α-AlF3 (01-12) surface with one additional AlF3 unit on it, ligand transfer F* + B(CH3)3 → CH3* + BF(CH3)2, which hands CH3 to the added Al atom (originally bonded to 5 F), 1.92 nm² cell by r2SCAN+rVV10 (remark: the saddle covers only a later part of the step) -> q_TS(Al) of the reacting atom (Bader) 2.59 e, q_TS(F) of the reacting atom (Bader) -0.90 e, q_TS(B) of the reacting atom (Bader) 2.11 e, q_TS(C) of the reacting atom (Bader) -0.80 e
(10-10) face of AlN with all outermost Al singly NH2-terminated and all outermost N singly H-terminated, reaction N-AlCl2* + NH2 → N-AlCl(NH2)* + Cl (ligand's substitution by a radical; following N-H* + AlCl3 → N-AlCl2* + HCl; the grafted Al is bonded to one N and two NH2 of the surface), 0.93 nm² cell by r2SCAN+rVV10 (remark: charges from the smooth valence density) -> effective Bader charge at the TS geometry of the Al atom taking part in the reaction 2.44 e, effective Bader charge at the TS geometry of the Cl atom taking part in the reaction -0.73 e, effective Bader charge at the TS geometry of the N atom taking part in the reaction -0.91 e